Crystal; Case; Method; Remark; Result
pristine Mo(110); Co atom (bonded to 5 C, and to Mo of the surface) of intact adsorbed dicobalt hexacarbonyl tert-butylacetylene, surface coverage 0.65 nm⁻²; r²SCAN+rVV10; partly dissociated, with a bond stretched by over 18%; "distance from Co to its nearest bonded C neighbour 1.75 Å; longest Co-C bond distance 2.27 Å; interatomic distance of the Co-Mo bond (adsorbate to substrate) 2.48 Å; vertical distance above the highest heavy atom of the adsorbate-free surface 2.0 Å"
pristine Co(0001); Co atom (bonded to 2 C, and to 4 Co of the surface) of intact adsorbed CoCp2, surface coverage 1.19 nm⁻²; r²SCAN+rVV10; "partly dissociated, with a bond stretched by over 18%; at best metastable, as a reacted form is lower"; "distance from Co to its nearest bonded C neighbour 2.12 Å; longest Co-C bond distance 2.15 Å; shortest bond length Co-Co (to the surface) 2.26 Å; longest bond length Co-Co (to the surface) 2.66 Å; vertical distance above the highest heavy atom of the adsorbate-free surface 1.8 Å"